formula & space group & functional & remark & result & observed \\
\hline
ordered Cd0.2Zn0.8Se0.8Te0.2 & I-4m2 & Stillinger-Weber (force field) & - & G_VRH 30.34 GPa; VRH Young's modulus 79.13 GPa; C11 121.4 GPa; C12 39.05 GPa; C13 48.57 GPa; C33 93.25 GPa & - \\
scandium phosphate & Cmcm & r2SCAN & - & G_VRH 65.43 GPa; VRH Young's modulus 161.9 GPa; ν (Hill average) 0.237; polycrystalline P-wave velocity 7.610 km/s; transverse sound velocity vt of the polycrystalline aggregate 4.466 km/s; elastic Debye temperature θD 647.4 K & - \\
ZnCo3Te4O12 & P-1 & HSE06 & not the ground state & G_VRH 50.97 GPa; VRH Young's modulus 128.5 GPa; maximum local spin moment 2.710 μB; formation energy referenced to the Pnma phases of CoTeO3 and ZnTeO3 0.079 meV atom⁻¹; ν (Hill average) 0.261; polycrystalline P-wave velocity 4.939 km/s & - \\
Sb2Se5 & C2/m & rev-vdW-DF2 & - & G_VRH 10.71 GPa; VRH Young's modulus 25.85 GPa; ν (Hill average) 0.206 & - \\
rock-salt PbTe & Fm-3m & PBEsol & - & G_VRH 27.25 GPa; VRH Young's modulus 67.99 GPa; C11 125.6 GPa; C12 4.53 GPa; C44 14.91 GPa; ν (Hill average) 0.247 & shear modulus 22 GPa (cubic, 293 K, polycrystal average from single-crystal data), Young's modulus 58 GPa, C11 107.95 GPa (altaite, 298 K), C12 7.64 GPa (single crystal, 303.2 K), C44 13.43 GPa (rock salt, 300 K), Poisson's ratio 0.28 (300 K, ultrasonic pulse-echo) \\
In2Sb4Te9 & Cm & MACE-MPA-0+D3(BJ) (machine-learned potential) & - & G_VRH 14.03 GPa; VRH Young's modulus 36.96 GPa; ν (Hill average) 0.317 & - \\
Ta3NbW3 & Amm2 & PET-MAD-S 1.6 (machine-learned potential) & - & G_VRH 66.85 GPa; VRH Young's modulus 177.0 GPa; Γ-point frequency of the computational cell's topmost phonon branch 199.7 1/cm; formation energy referenced to the I4/mmm phases of Ta4W3 and Nb4W3 -0.625 meV atom⁻¹; ν (Hill average) 0.324; polycrystalline P-wave velocity 3.943 km/s & - \\
ScInS2 & P63/mmc & PET-OMat-S (machine-learned potential) & - & G_VRH 26.02 GPa; VRH Young's modulus 66.08 GPa; C11 85.01 GPa; C12 26.27 GPa; C13 27.83 GPa; C33 98.08 GPa & - \\